Computed values

KErTe4 (space group P4/nbm) by DFT-HSE06 (remark: 4f levels left out) => theoretical minimum direct band gap 1.62 eV, theoretical fundamental gap including spin–orbit effects 0.56 eV, theoretical minimum vertical band gap in the presence of SOC 1.55 eV
Sr2AgHfS5 (space group Cmc21) by DFT-r2SCAN => volume per atom 23.1 Å3/atom
Tl3MoCl7 (space group Cm) by r2SCAN+U+rVV10 => ΔE_f -1.11 eV/atom
BaMgCdAs2 (space group P3m1) by r2SCAN+rVV10 => E(VB) − E(VB−1) 0.00 eV
CaPd2Zn3 (space group Cmcm) by DFT-r2SCAN => Drude plasma energy ħΩ_p 4.11 eV, rms Fermi velocity ⟨v_F²⟩^(1/2) 5.60 ×10⁵ m/s, interconnect figure of merit ρλ 18.2 ×10⁻¹⁶ Ω m², minimum plasma energy ħω_p 2.84 eV, max. plasma freq. 5.21 eV, figure of merit ρλ along the optimal transport axis 12.3 ×10⁻¹⁶ Ω m²
YRh2B2 (space group Fddd) by DFT-r2SCAN => Rh–B nearest-neighbor distance 2.03 Å, Y–B nearest-neighbor distance 2.88 Å
P2NHF4 (space group P21/c) by DFT-HSE06 => theoretical E_gap 6.05 eV
Au2InBi2 (space group P63/mmc) by r2SCAN+rVV10 => first-neighbor distance r(Au–Au) 2.72 Å, Au–Bi nearest-neighbor distance 2.89 Å, Au–In nearest-neighbor distance 3.04 Å
MgPd6Sb2 (space group C2/m) by DFT-r2SCAN => volume per atom 16.4 Å3/atom
Rb2Y2Te3S (space group P3m1) by r2SCAN+rVV10 => ΔE_f -1.76 eV/atom
YCo9Ge4 (space group I4/mcm) by DFT-r2SCAN => main component V_zz of the EFG tensor at Y 2.54 ×10²¹ V/m², EFG asymmetry (Y) 0.00, main component V_zz of the EFG tensor at Ge -6.23 ×10²¹ V/m², EFG asymmetry (Ge) 0.28, magnitude of e²qQ/h at the Ge site 29.5 MHz, highest Ge NQR frequency 4.89 MHz
Cu2AuSi (space group Pnma) by DFT-r2SCAN => occupation n_3d per Cu atom 9.8, copper 3d band centre (filled states only, Fermi level at zero) -3.39 eV, occupation n_5d per Au atom 9.6, gold 5d band centre (filled states only, Fermi level at zero) -5.36 eV, occupation n_3p per Si atom 3.5, silicon 3p band centre (filled states only, Fermi level at zero) -4.46 eV
SrLaAgS3 (space group P21/m) by r2SCAN+rVV10 => electron effective mass along a direction 2° from [100] 0.51 m₀, electron effective mass along b 0.55 m₀, effective mass of electrons at an angle of 2° to the normal of the ab plane 6.5 m₀
Ba4TiRu3O12 (space group R-3m) by DFT-r2SCAN => bulk modulus B_0 133 GPa
AgAl2OCl5 (space group Pbca) by r2SCAN with spin–orbit coupling => spin splitting of the valence band 0.00 meV, k-linear spin-splitting coefficient of the valence band 0.00 eV Å, CB spin splitting 0.00 meV, spin-splitting parameter α of the conduction band 0.00 eV Å
Ag2S (space group Cmcm) by DFT-r2SCAN => formation energy relative to the convex hull 0.0 meV per atom, atomization energy per atom 3.02 eV/atom, crystal density 6.73 g/cc [lab value: Ag2S (P21/c): cohesive energy 3.03 eV per atom (heats of formation); Ag2S (α, monoclinic, P21/c): density 7.23 g/cm³]
SrLa2Zn2Ga2 (space group R-3m) by DFT-r2SCAN => Drude plasma energy ħΩ_p 1.77 eV, rms Fermi velocity ⟨v_F²⟩^(1/2) 3.89 ×10⁵ m/s, interconnect figure of merit ρλ 63.7 ×10⁻¹⁶ Ω m², minimum plasma energy ħω_p 1.36 eV, max. plasma freq. 1.94 eV, figure of merit ρλ along the optimal transport axis 52.5 ×10⁻¹⁶ Ω m²
CaLa (space group P-3m1) by DFT-r2SCAN => total magnetic moment per atom 0.07 μB per atom
LiMgTl (space group P63/mmc) by DFT-r2SCAN => density of states at the Fermi level 0.31 per eV per atom
K2InAs2 (space group C2/m) by r2SCAN+rVV10 => small-sphere absorption in water over the 400–700 nm range 7.7 μm²/μm³, small-sphere absorption in water over the 700–1350 nm range 2.0 μm²/μm³
Ba2NF (space group P-3m1) by DFT-r2SCAN => bulk modulus B_0 51 GPa
Cu3Ag5 (space group P4mm) by DFT-r2SCAN => theoretical E_gap 0.00 eV
K3NiOs2O9 (space group P-3m1) by r2SCAN+U => D(E_F) with spin-orbit interaction 0.30 per eV per atom
Fe2NiB2 (space group Cmmm) by DFT-r2SCAN => first-neighbor distance r(B–B) 1.78 Å, Ni–B nearest-neighbor distance 2.04 Å, Fe–B nearest-neighbor distance 2.15 Å